When a rearranged form of bare monoclinic HfO2(001), after adsorbing 0.9 HBr per nm² (1.05 nm² cell) is calculated with rev-vdW-DF2//r²SCAN+rVV10, the ΔV$_{vac}$ relative to the unmodified surface, referenced to the bulk-like potential in the slab interior is -0.29 eV.

When initially bare α-quartz SiO2(0001), closed by siloxane bridges, after adsorbing 4.9 HF per nm² (1.44 nm² cell) is calculated with HSE06//r²SCAN+rVV10 (remark: a rebuilt layer, which a real surface needn't reach), the ΔV$_{vac}$ relative to the unmodified surface, referenced to the bulk-like potential in the slab interior is -0.04 eV.

We ran rev-vdW-DF2//r²SCAN+rVV10 on Si(110) with one H on every top Si atom after H→Br exchange of 2.4 per nm² (1.25 nm² cell) (remark: r2SCAN+rVV10 missed its lab check on level shifts) and found that its ΔV$_{vac}$ relative to the unmodified surface, referenced to the bulk-like potential in the slab interior is 0.44 eV.

We ran HSE06//r²SCAN+rVV10 on Cl-adsorbed InP(110) (θ = 5.4 Cl/nm², initially adsorbate-free surface) (1.47 nm² cell) (remark: a rebuilt layer, which a real surface needn't reach; r2SCAN+rVV10 missed its lab check on level shifts) and found that its ΔV$_{vac}$ relative to the unmodified surface, referenced to the bulk-like potential in the slab interior is 1.59 eV.

When a rearranged form of bare β-Ga2O3(010), after adsorbing 5.1 HF per nm² (1.37 nm² cell) is calculated with RPBE//r²SCAN+rVV10 (remark: a rebuilt layer, which a real surface needn't reach), the ΔV$_{vac}$ relative to the unmodified surface, referenced to the bulk-like potential in the slab interior is -0.06 eV.

We ran rev-vdW-DF2//r²SCAN+rVV10 on initially bare amorphous InGaZnO4, after adsorbing 15.5 H per nm² (1.16 nm² cell) (remark: a rebuilt layer, which a real surface needn't reach; electrons probably enter the slab's conduction band, so it's sensitive to the cell and method; one patch of a glass that a learned potential made) and found that its ΔV$_{vac}$ relative to the unmodified surface, referenced to the bulk-like potential in the slab interior is -0.77 eV.

We ran rev-vdW-DF2//r²SCAN+rVV10 on initially bare AlN(10$\bar{1}$0) after substitution of 4.3 N per nm², each by 3 F (0.93 nm² cell) (remark: a rebuilt layer, which a real surface needn't reach) and found that its ΔV$_{vac}$ relative to the unmodified surface, referenced to the bulk-like potential in the slab interior is 2.04 eV.

When F-substituted anatase TiO$_{2}$(101), with 0.9 O/nm² of the initially bare surface replaced by 2 F per O (1.16 nm² cell) is calculated with HSE06//r²SCAN+rVV10, the ΔV$_{vac}$ relative to the unmodified surface, referenced to the bulk-like potential in the slab interior is 0.41 eV.